First-principles data

Task: estimate the scalar-relativistic Hartree-Fock result for an isolated Kr⁰–W⁰ atom pair (spin treatment: unrestricted, state: lowest found) (remark: unlike r2SCAN's).
Answer: net number of unpaired spins at a separation of 1.3 Å 4 and net number of unpaired spins at a separation of 2 Å 6

Q: What does scalar-relativistic r2SCAN give for an isolated Cu⁰–Mo⁰ atom pair (spin treatment: unrestricted, state: lowest found)?
A: The net number of unpaired spins at a separation of 0.7 Å is 3, the net number of unpaired spins at a separation of 0.8 Å is 3, the net number of unpaired spins at a separation of 0.9 Å is 3, the net number of unpaired spins at a separation of 1 Å is 3, the net number of unpaired spins at a separation of 1.1 Å is 3 and the net number of unpaired spins at a separation of 1.2 Å is 3.

Q: What does scalar-relativistic ωB97M-V give for an isolated I⁰–Cs⁰ atom pair (spin treatment: unrestricted, state: lowest found) (remark: unlike r2SCAN's)?
A: The net number of unpaired spins at a separation of 0.6 Å is 4 and the net number of unpaired spins at a separation of 1.6 Å is 0.00.

Q: What does scalar-relativistic r2SCAN give for an isolated pair of neutral Ti and Lu atoms (lowest electronic state found, spin-unrestricted)?
A: The net number of unpaired spins at a separation of 2.2 Å is 5.

Q: What does scalar-relativistic r2SCAN give for an isolated Y⁰–Mo⁰ atom pair (spin treatment: unrestricted, state: lowest found)?
A: The net number of unpaired spins at a separation of 1.4 Å is 1, the net number of unpaired spins at a separation of 1.5 Å is 1, the net number of unpaired spins at a separation of 1.6 Å is 1, the net number of unpaired spins at a separation of 1.8 Å is 3 and the net number of unpaired spins at a separation of 2 Å is 3.

Task: estimate the scalar-relativistic CCSD(T) result for an isolated Zn⁰–W⁰ atom pair (spin treatment: unrestricted, state: lowest found) (remark: unlike r2SCAN's).
Answer: net number of unpaired spins at a separation of 1.3 Å 2

Task: estimate the scalar-relativistic r2SCAN result for an isolated Cl⁰–Au⁰ atom pair (spin treatment: unrestricted, state: lowest found).
Answer: net number of unpaired spins at a separation of 0.7 Å 0.00, net number of unpaired spins at a separation of 0.8 Å 0.00, net number of unpaired spins at a separation of 0.9 Å 0.00, net number of unpaired spins at a separation of 1 Å 0.00, net number of unpaired spins at a separation of 1.1 Å 0.00 and net number of unpaired spins at a separation of 1.2 Å 0.00

Q: What does scalar-relativistic ωB97M-V give for an isolated pair of neutral Si and Zr atoms (lowest electronic state found, spin-unrestricted) (remark: unlike r2SCAN's)?
A: The net number of unpaired spins at a separation of 1.4 Å is 0.00 and the net number of unpaired spins at a separation of 1.5 Å is 0.00.

Task: estimate the scalar-relativistic r2SCAN result for an isolated Sr⁰–Ru⁰ atom pair (spin treatment: unrestricted, state: lowest found).
Answer: net number of unpaired spins at a separation of 1.8 Å 0.00, net number of unpaired spins at a separation of 2 Å 2 and net number of unpaired spins at a separation of 2.2 Å 2

Q: What does scalar-relativistic r2SCAN give for an isolated Xe⁰–Pt⁰ atom pair (spin treatment: unrestricted, state: lowest found)?
A: The net number of unpaired spins at a separation of 1 Å is 0.00, the net number of unpaired spins at a separation of 1.1 Å is 0.00, the net number of unpaired spins at a separation of 1.2 Å is 0.00, the net number of unpaired spins at a separation of 1.3 Å is 0.00, the net number of unpaired spins at a separation of 1.4 Å is 0.00 and the net number of unpaired spins at a separation of 1.5 Å is 0.00.

Task: estimate the scalar-relativistic r2SCAN result for an isolated Te⁰–Re⁰ atom pair (spin treatment: unrestricted, state: lowest found).
Answer: net number of unpaired spins at a separation of 1.1 Å 1, net number of unpaired spins at a separation of 1.2 Å 1, net number of unpaired spins at a separation of 1.3 Å 1, net number of unpaired spins at a separation of 1.4 Å 1, net number of unpaired spins at a separation of 1.5 Å 1 and net number of unpaired spins at a separation of 1.6 Å 1

Task: estimate the scalar-relativistic PBE0 result for an isolated C⁰–Ba⁰ atom pair (spin treatment: unrestricted, state: lowest found) (remark: unlike r2SCAN's).
Answer: net number of unpaired spins at a separation of 0.25 Å 0.00